First-principles data

Task: estimate the GGA-PBE result for MgZn3O4 in P3m1.
Answer: lattice parameter a 3.293 Å, c-axis length 10.52 Å, crystallographic density D_x 4.782 g/cm^3, mean nearest-neighbor separation 1.999 Å, minimum distance from O to its nearest neighbors 1.985 Å and maximum first-shell bond length around oxygen 2.017 Å

Q: What does GGA-PBEsol give for Ga₃NSb₂ in P3m1?
A: The lattice parameter a is 3.962 Å, the c-axis length is 9.963 Å, the crystallographic density D_x is 5.722 g/cm^3 and the mean nearest-neighbor separation is 2.306 Å.

Q: What does r2SCAN meta-GGA give for HfWN2 in P3m1?
A: The lattice parameter a is 3.155 Å, the c-axis length is 6.082 Å, the crystallographic density D_x is 12.36 g/cm^3 and the mean nearest-neighbor separation is 2.003 Å.

Q: What does GGA-PBE give for TiNbSi4 in Amm2?
A: The lattice parameter a is 3.594 Å, the b-axis lattice constant is 3.552 Å, the c-axis length is 13.79 Å, the crystallographic density D_x is 4.774 g/cm^3, the mean nearest-neighbor separation is 2.518 Å and the minimum distance from Si to its nearest neighbors is 2.419 Å.

Task: estimate the rev-vdW-DF2 result for GeBi2Sb2Te7 in P-3m1.
Answer: lattice parameter a 4.347 Å, c-axis length 23.76 Å, crystallographic density D_x 6.950 g/cm^3, mean nearest-neighbor separation 3.059 Å, minimum distance from Sb to its nearest neighbors 3.031 Å and maximum first-shell bond length around antimony 3.201 Å

Q: What does GGA-PBE give for tungsten trioxide (WO₃) in P-42₁m (under biaxial strain of +0.75% in the (001) plane)?
A: The lattice parameter a is 7.692 Å, the c-axis length is 3.889 Å, the crystallographic density D_x is 6.692 g/cm^3, the mean nearest-neighbor separation is 1.797 Å, the minimum distance from W to its nearest neighbors is 1.786 Å and the maximum first-shell bond length around tungsten is 2.120 Å.
Measurements on unstrained WO3 (P21/c) find a density of 7.1369 g/cm³ (specific gravity).

Q: What does r2SCAN meta-GGA give for GeHfO₈Si₂ in Pmmm (at a pressure of 10 GPa)?
A: The lattice parameter a is 2.835 Å, the b-axis lattice constant is 6.212 Å, the c-axis length is 6.221 Å, the crystallographic density D_x is 6.598 g/cm^3, the mean nearest-neighbor separation is 1.817 Å and the minimum distance from O to its nearest neighbors is 1.769 Å.

Task: estimate the GGA-PBE result for As₄GaIn₄P in I4mm (under biaxial strain of +0.75% in the (001) plane).
Answer: lattice parameter a 4.021 Å, c-axis length 28.19 Å, crystallographic density D_x 6.262 g/cm^3, mean nearest-neighbor separation 2.739 Å, minimum distance from As to its nearest neighbors 2.690 Å and maximum first-shell bond length around arsenic 3.003 Å

Q: What does GGA-PBEsol give for nitinol (TiNi) in P-6m2 (at a pressure of 7.5 GPa)?
A: The lattice parameter a is 2.682 Å, the c-axis length is 4.020 Å, the crystallographic density D_x is 7.066 g/cm^3, the mean nearest-neighbor separation is 2.537 Å and the mean distance between the nickel site and the 12 closest atoms is 2.610 Å.
When TiNi (high-temperature phase, Pm-3m) at ambient pressure is measured, the density is 6.45 g/cm³ (Nitinol, near-equiatomic).

Task: estimate the PBE+U result for EuO₄Sc₂ in Pnma.
Answer: lattice parameter a 9.762 Å, b-axis lattice constant 3.213 Å and c-axis length 11.38 Å

Task: estimate the GGA-PBEsol result for C₅Ge in P3m1.
Answer: lattice parameter a 2.767 Å, c-axis length 6.888 Å, crystallographic density D_x 4.826 g/cm^3, mean nearest-neighbor separation 1.591 Å, minimum distance from C to its nearest neighbors 1.501 Å and maximum first-shell bond length around carbon 1.679 Å

Task: estimate the GGA-PBE result for N₂TaW in P3m1 (under biaxial strain of +1.5% in the (0001) plane).
Answer: lattice parameter a 3.110 Å, c-axis length 6.118 Å, crystallographic density D_x 12.73 g/cm^3, mean nearest-neighbor separation 1.975 Å, minimum distance from Ta to its nearest neighbors 1.987 Å and maximum first-shell bond length around tantalum 2.087 Å